First-principles data

hydroxylated monoclinic ZrO₂(1̄11) with 4.5 bridging OH nm⁻², reaction O-H* + butanal → O-(butanal·H)*, 1.33 nm² surface unit cell by r²SCAN+rVV10 (remark: not checked against measurements) => energy of the adsorbed products relative to the separated reactants -0.67 eV